{"compound": "single Ga atom on free-standing monolayer 1H-MoS2 with a single Mo vacancy", "system": "adsorption site, 80-atom periodic sheet", "method": "r²SCAN+rVV10", "highest filled level relative to the vacuum (on the atom's side) [eV]": -5.97, "lowest empty level relative to the vacuum (on the atom's side) [eV]": -5.35}
{"compound": "Ta-doped Σ11 (113)[1-10] symmetric tilt grain boundary in fcc Rh", "system": "area per solute atom of 0.84 nm²", "method": "r2SCAN", "remark": "only its sign was checked against measurements", "Rice-Wang change in the work of separation per solute atom (negative if embrittling) (solute left where the cleavage finds it) [eV]": 0.03, "change in the work of separation per area (solute left where the cleavage finds it) [J/m²]": 0.01}
{"compound": "tetragonal Al3Nb", "space_group": "No. 139", "system": "0.2 at% Nb above stoichiometry, D0_22 (tI8) polymorph", "method": "RPBE + transition-state theory with r²SCAN vibrations", "remark": "the same calculation in r2SCAN missed its lab check on diffusion in compounds; leaves out a mechanism that could be faster; a lower path may exist", "Arrhenius activation energy at 300 °C of the net-transport (not tracer) diffusivity of Nb (in the basal plane) [eV]": 2.32, "log10 of the net-transport (not tracer) diffusivity of Nb in cm²/s at 100 °C (in the basal plane)": -35.5, "log10 of the net-transport (not tracer) diffusivity of Nb in cm²/s at 300 °C (in the basal plane)": -24.5, "log10 of the net-transport (not tracer) diffusivity of Nb in cm²/s at 400 °C (in the basal plane)": -21.5}
{"compound": "cyclo[CH2CH2CH2CH2CHCH] adsorbed on Ru/Si-terminated CsCl-type RuSi(110)", "method": "rev-vdW-DF2", "remark": "this method missed its lab check", "adsorption energy (negative if bound) [eV]": -0.93, "formation energy (against CH4(g) and H2(g)) [eV]": 4.30}
{"compound": "the gas-phase protolysis Rh(CH2CHCH2)(CO)2 + N2H4 → Rh(NH2NH)(CO)2 + CH3CHCH2", "method": "ωB97M-V//ωB97X-D3(BJ)", "remark": "this method missed its lab check on activation energies", "activation enthalpy at 298 K (from separated reactants, singlet path) [kJ/mol]": 78.4}
{"compound": "antipolar orthorhombic (Pbca) HfO2 with Si on 3.12% of the cation sites and uncompensated vacancies on 1.56% of the O sites", "system": "stress-free, one quasi-random Hf31SiO63 cell", "method": "r2SCAN", "remark": "not checked against measurements", "energy relative to the polar Pca21 phase [meV per formula unit]": -10.4}
{"compound": "Pt2Mo-type VNi2", "space_group": "Immm", "system": "r2SCAN structure, axes a < b < c", "method": "PBEsol", "product ρλ of resistivity and mean free path (constant mean free path, along a) [×10⁻¹⁶ Ω m²]": 4.26, "product ρλ of resistivity and mean free path (constant mean free path, along b) [×10⁻¹⁶ Ω m²]": 6.43, "product ρλ of resistivity and mean free path (constant mean free path, along c) [×10⁻¹⁶ Ω m²]": 18.3, "product ρλ of resistivity and mean free path (constant mean free path, from the conductivity's mean over directions) [×10⁻¹⁶ Ω m²]": 6.75}
{"compound": "Ca/Zr co-substituted wurtzite GaN with cation-site fractions of 8.33% Ca and 8.33% Zr", "system": "fully relaxed, single Ga40Ca4Zr4N48 SQS", "method": "r²SCAN+rVV10", "remark": "not checked against measurements", "longitudinal sound speed along c at open circuit [km/s]": 7.34}
{"compound": "Si", "system": "Fe-H pair (Fe_{i}–H_{i}), charge 0, spin 3/2, about Cs symmetry, nucleus: Si with 4 Si at 2.34 to 2.35 Å, 4.83 Å from the atom with the most spin", "method": "HSE06", "remark": "the isotropic part lacks core polarization", "principal ²⁹Si hyperfine value (smallest in size) [MHz]": -8.23, "principal ²⁹Si hyperfine value (middle in size) [MHz]": -8.38, "principal ²⁹Si hyperfine value (largest in size) [MHz]": -12.2}
{"compound": "pseudomorphic Ir on bare TiC(100)", "method": "RPBE", "remark": "the same calculation in r2SCAN+rVV10 missed its lab check on wetting", "energy per atom to add monolayer 1 from the unstrained bulk metal (negative if it wets) [eV]": 0.81, "energy per atom to add monolayer 2 from the unstrained bulk metal [eV]": 0.25, "energy per atom to add monolayer 3 from the unstrained bulk metal [eV]": 0.43, "change in surface energy from the first monolayer, against the bulk metal [J/m²]": 1.40, "binding energy per atom of the first monolayer against free atoms (positive if bound) [eV]": 5.71}
{"compound": "OH-bearing a-Al2O3 + 7.2 HCl(ads)/nm² in a rearranged geometry", "system": "1.11 nm^2 surface supercell", "method": "RPBE//r²SCAN+rVV10", "remark": "a rebuilt layer, which a real surface needn't reach; one patch of a glass that a learned potential made", "shift of the vacuum level from the unmodified surface (against the potential deep in the slab) [eV]": 1.80}
{"compound": "reaction Ti(HN(CH3)2)(NH2)(Cp)* → Ti(NH2)(Cp)* + HN(CH3)2* on N/Ti-terminated TiN(100)", "method": "r²SCAN+rVV10//rev-vdW-DF2", "remark": "the same calculation in rev-vdW-DF2 missed its lab check", "activation barrier from the adsorbed reactant [eV]": 0.26}